DFT results

Crystal & Symmetry & Case & Functional & Remark & Result \\
\hline
Ga3B5N4As4 & Cm, monoclinic & neutral V_{N} defect (site 1 of 4), supercell of 32 atoms & rev-vdW-DF2 & - & N(E) within ~0.4 eV of E_F 0.111 states/eV per atom \\
Li2Mg4Ni2Ag & Cm & - & HSE & - & N(E) within ~0.4 eV of E_F 0.346 states/eV per atom \\
Ba-Sr-Ag compound Ba2SrAg6 & P6/mmm, hexagonal & Pb_{Ag} defect, dopant: Pb, 5.56% & GGA-PBEsol & - & N(E) within ~0.4 eV of E_F 0.445 states/eV per atom \\
Ta2AlC MAX phase & P63/mmc & Sb substituting for Al, 1 in 8 & N12 & - & N(E) within ~0.4 eV of E_F 0.363 states/eV per atom \\
MgPbSnS3 & P3m1 & Al substituting for Sn (site 1 of 2), 1 in 8 & GGA-PBEsol & - & N(E) within ~0.4 eV of E_F 0.111 states/eV per atom \\
sodium germanide (NaGe6) & Cmcm, orthorhombic & - & DFT-LDA & - & N(E) within ~0.4 eV of E_F 0.301 states/eV per atom \\
SnSi3C & Cm, monoclinic & neutral V_{Si} defect (site 4 of 6), supercell of 30 atoms & HSEsol & doubtful: the cells may differ in a second way, such as a distortion that only some of them made, so their differences needn't come from the stated change & N(E) within ~0.4 eV of E_F 0.099 states/eV per atom \\
palladium gold arsenide (Pd5AuAs) & P4/mmm, tetragonal & In_{Pd} defect (11-fold site), 1/20 substitution & r²SCAN & - & N(E) within ~0.4 eV of E_F 0.450 states/eV per atom \\
nickel copper oxide (NiCu3O6) & Cmmm, orthorhombic & Mn_{Cu} defect (site 1 of 2), 1/9 substitution & HSE & doubtful: the cell isn't fully relaxed & N(E) within ~0.4 eV of E_F 0.004 states/eV per atom; total magnetization of the cell 15 μB; highest spin magnetic moment among all atomic sites 3.361 μB \\
Sn-Pb compound SnPb & I-4m2, tetragonal & - & HSE & doubtful: the k-mesh, or the interpolation on it, may be too coarse & N(E) within ~0.4 eV of E_F 0.492 states/eV per atom \\
CrPd6Zn & Pmmm & - & r²SCAN & - & N(E) within ~0.4 eV of E_F 0.909 states/eV per atom; highest spin magnetic moment among all atomic sites 3.448 μB \\
Sr-Ca compound SrCa7 & Fm-3m, cubic & - & r²SCAN & - & N(E) within ~0.4 eV of E_F 1.101 states/eV per atom \\
ZrMo3S5Te3 & P3m1 & neutral Te-on-S antisite (site 2 of 5), 36-atom cell & DFT-LDA & - & N(E) within ~0.4 eV of E_F 0.284 states/eV per atom; highest spin magnetic moment among all atomic sites 0.001 μB \\
Sc-Co-Al compound ScCo4Al8 & Immm, orthorhombic & Pb_{Al} defect (next to 5 Al, 4 Co and 1 Sc), 1/16 substitution & r2SCAN+SOC & - & N(E) within ~0.4 eV of E_F 0.642 states/eV per atom \\
Mg-Cu-Zn compound MgCu4Zn3 & P4/mmm, tetragonal & neutral V_{Cu} defect, supercell of 32 atoms & GGA-PBEsol & - & N(E) within ~0.4 eV of E_F 0.262 states/eV per atom \\
Ti-Co-Al compound Ti2CoAl3 & P63/mmc, hexagonal & Ru_{Co} defect, dopant: Ru, 25% & DFT-LDA & - & N(E) within ~0.4 eV of E_F 1.051 states/eV per atom; degree of spin polarisation around E_F 0.93 %; total magnetization of the cell 4.234 μB; highest spin magnetic moment among all atomic sites 0.396 μB \\